Simulation summary

HSE06 gives ordered Zr2Al0.5In0.5 (Pmma) a density of states within about 0.4 eV of the Fermi level of 0.756 states/eV per atom.
GW (G0W0@PBEsol) gives C26H8Cl2F14N2O4 (P-1) a computed band gap of 3.52 eV.
PBEsol gives Hf2CN (P4/mmm) a density of states within about 0.4 eV of the Fermi level of 0.207 states/eV per atom and an energy relative to the Pmm2 order of -1.468 meV/atom.
PBEsol predicts that ordered Nb0.375Ta0.625 (P4/mmm) (remark: doubtful) has a reflectance at 589 nm of 46.80 %.